Task: estimate the r²SCAN result for monoclinic HfPN3 (C2/c).
Answer: per-axis rms displacement of Hf atoms from equilibrium at 298 K 0.060 Å, per-axis rms displacement of P atoms from equilibrium at 298 K 0.051 Å and per-axis rms displacement of N atoms from equilibrium at 298 K 0.065 Å

Task: estimate the r²SCAN result for hexagonal zinc tungsten nitride ZnWN2 (P63/mmc).
Answer: per-axis rms displacement of Zn atoms from equilibrium at 298 K 0.079 Å, per-axis rms displacement of W atoms from equilibrium at 298 K 0.041 Å and per-axis rms displacement of N atoms from equilibrium at 298 K 0.060 Å

Task: estimate the r2SCAN+rVV10 result for BaDy2S4 (Pnma).
Answer: per-axis rms displacement of Ba atoms from equilibrium at 298 K 0.091 Å, per-axis rms displacement of Dy atoms from equilibrium at 298 K 0.084 Å and per-axis rms displacement of S atoms from equilibrium at 298 K 0.089 Å

Q: What does r²SCAN give for monoclinic vanadium selenide V3Se4 (C2/m)?
A: The per-axis rms displacement of V atoms from equilibrium at 298 K is 0.080 Å and the per-axis rms displacement of Se atoms from equilibrium at 298 K is 0.076 Å.